Calculated properties

| Compound | System | Method | Result |
|---|---|---|---|
| gaseous CH3Br | name: bromomethane | ωB97X-D3(BJ) | Hirshfeld charge of the carbon atom -0.10 e; partial charge per H atom (Hirshfeld) 0.06 e; Hirshfeld charge of the bromine atom -0.07 e |
| gaseous CF⁻ | triplet, anion of: carbon monofluoride | ωB97X-D3(BJ) | Hirshfeld charge of the carbon atom -0.74 e; Hirshfeld charge of the fluorine atom -0.26 e; spin population (Hirshfeld) of the carbon atom 1.79; spin population (Hirshfeld) of the fluorine atom 0.21 |